Computed values

Crystal  Symmetry  Theory  Remark  Result
cubic double perovskite Sr2AlNbO6  -  r2SCAN  -  volume per atom 11.8 Å³/atom
Ni5Sb2  C2/m  r2SCAN  -  reflectivity for light of wavelength 450 nm 39 %; reflectivity for light of wavelength 550 nm 46 %; reflectivity for light of wavelength 633 nm 54 %; reflectivity for light of wavelength 650 nm 55 %
Y4SbTe2Se  P2/m  r²SCAN+rVV10  metallic, and in good metals electrons carry most of the heat  B/G 1.87; longitudinal wave speed c_L 4.45 km/s; transverse acoustic velocity 2.49 km/s; average elastic wave velocity v_m 2.77 km/s; Debye temperature θ_D 272 K; minimum phonon thermal conductivity 0.57 W/(m K)
BaCeSe4  C2/m  r²SCAN+rVV10  -  N(E_F) 0.53 per eV per atom